B3LYP-D4/C-PCM with 12 explicit outer waters run on neutral complex [NbO(C₂H₄NO₂)(OH)₂(H₂O)] in water, octahedral, singlet, ligand bound by 1 amine N and 1 carboxyl O; ligand, in any protonation state: glycinate finished: mean coordination bond length ⟨Nb–O(carboxyl)⟩ = 2.099 Å, mean niobium–amine nitrogen bond length = 2.317 Å, average Nb=O bond length = 1.739 Å, average Nb–OH bond length = 1.942 Å, ⟨r(Nb–OH2)⟩ = 2.420 Å, total number of HBs donated to the outer solvating waters = 4
B3LYP-D4/C-PCM with 12 explicit outer waters run on [NbO(C₃H₂O₄)(OH)₂(H₂O)]⁻(aq), octahedral, singlet, ligand bound by 2 carboxyl O; ligand, in any protonation state: malonate finished: mean coordination bond length ⟨Nb–O(carboxyl)⟩ = 2.112 Å, average Nb=O bond length = 1.739 Å, average Nb–OH bond length = 1.954 Å, ⟨r(Nb–OH2)⟩ = 2.425 Å, total number of HBs donated to the outer solvating waters = 4, number of hydrogen bonds accepted from outer-sphere water molecules = 9